orthorhombic Li3RhCd3Ge (Pmm2) was studied in r²SCAN, where its net magnetic moment μ equals 0.00 μ_B/atom.
Within r²SCAN, rhombohedral Ca3Cu7Al2 (R-3m) is found to have a net magnetic moment μ of 0.00 μ_B/atom.
Within PBE, monoclinic Cs5Cl4 (C2/m) is found to have a net magnetic moment μ of 0.00 μ_B/atom.
Within r2SCAN0, tetragonal aluminum arsenate (I-4) is found to have a net magnetic moment μ of 0.00 μ_B/atom.
Within r2SCAN+rVV10, monoclinic Tl2Hg3S4 (C2) is found to have a net magnetic moment μ of 0.00 μ_B/atom.
tetragonal YBi2O4Cl (P4/mmm) was studied in r2SCAN+rVV10, where its net magnetic moment μ equals 0.00 μ_B/atom.
tetragonal niobium dioxide (I41/amd) was studied in r²SCAN, where its net magnetic moment μ equals 0.00 μ_B/atom.
orthorhombic La3CoO6 (Cmc21) was studied in r2SCAN+U, where its net magnetic moment μ equals 0.40 μ_B/atom.